Task: estimate the r2SCAN+rVV10 result for the reaction BuSH → SBu* + H* (by S-H scission; BuSH = butanethiol) on bare Cu(100) (1.01 nm² cell).
Answer: atoms-in-molecules (AIM) charge of the reacting S atom at the transition state -0.25 e and atoms-in-molecules (AIM) charge of the reacting H atom at the transition state -0.03 e